DFT results

* cubic SrTiO3 (Pm-3m) with Sb on 6.25% of the Ti sites (1.0×10²¹ cm⁻³), periodic array of neutral dopants, at the undoped r2SCAN lattice, no spin-orbit coupling: LAK on r2SCAN geometries (remark: not checked against measurements; forms that distort the whole host were lower) Fermi level above the conduction band edge (undoped host with as many electrons in rigid bands) 0.147 eV, density of states at the Fermi level (undoped host with as many electrons in rigid bands) 1.3e+22 per eV per cm³
* 3C-SiC in F-43m, Au on C's site, charge +3: PBEsol (partly with r2SCAN force constants) + T-matrix (remark: not checked against measurements; the defect's scattering is probably a little low; a charged defect's resonance can depend on the cell's size; from a small supercell, whose images affect the defect strongly) lowest resonant phonon-scattering frequency (sharp or broad, from the scattering phase shifts) 2.3 THz
* wurtzite AlN in P63mc, Si on Al's site next to Ti on Al's site, charge +1, C1 symmetry: HSE06 at r2SCAN's lattice mean distance from Si to 4 N neighbours (for the defect's Si) 1.768 Å
* aluminum on the indium site with added fluorine near the interface of a-HfO2 on a-In2O3, at a depth of 3.0 Å in amorphous In2O3 from interface 1: TASK (remark: one site in one model; one charge is only metastable; the glass itself may hold the carrier; includes a wider rearrangement of the stack; the same calculation in HSE06 missed its lab check) transition level above valence band of amorphous In2O3 (0/-1) -0.35 eV
* Co2Si in Pnma, randomly placed interstitial O atoms, 12.0 per 100 lattice sites, begun with parallel moments: PBEsol (remark: any ferromagnetism of this host is weak, and may not be real) mean size of an atom's magnetic moment 0.43 μB, largest size of an atom's magnetic moment 1.20 μB
* monoclinic (P21/c) Hf0.5Zr0.5O2 with La on 6.25% of cation sites and Cl on 3.12% of anion sites, zero stress, one Hf15Zr15La2O62Cl2 special quasirandom structure (SQS): r2SCAN+rVV10 mean Born effective charge of La 4.33 e, mean Born effective charge of Hf 5.18 e, mean Born effective charge of Zr 5.24 e, mean Born effective charge of O -2.62 e, mean Born effective charge of Cl -1.22 e
* clean (100)-oriented TiN surface, Cl atom (in Cl3Si; bonded to Si) of the adsorbed product of the step SiCl3* → SiCl2* + Cl* (earlier: Si2Cl6 dissociates at its bond to SiCl3; SiCl3 = trichlorosilyl), surface concentration Γ = 0.86 nm⁻²: PBEsol ΔSCF on r2SCAN+rVV10 geometries (remark: its lab check passed, but had no case like this; the program warned about the relaxation's electronic state; the product may have lower forms; a charge-transfer final state, so the main line may lie higher) core-level Cl 2p3/2 binding energy (from the Fermi level, calibrated to one measured line) 199.64 eV
* vacancy-compensated Na-doped wurtzite Zn0.67Mg0.33O (Na on 8.33% of cation sites, vacancies on 4.17% of O sites), zero stress, one Zn28Mg16Na4O46 special quasirandom structure (SQS): LDA (remark: not checked against measurements) electromechanical coupling kt² 16.4 %